DFT results

Formula & Space group & Functional & Result \\
\hline
NbNiCo4 & F-43m & PBEsol+DMFT & max. long-lived d moment (PM state) 0.461 μ_B; maximum instantaneous local moment of a d shell 1.748 μ_B; quasiparticle mass enhancement 1/Z 1.806 \\
normal spinel magnesium orthotitanate & Fd-3m & PBEsol+DMFT & max. long-lived d moment (PM state) 0.000 μ_B; maximum instantaneous local moment of a d shell 1.193 μ_B \\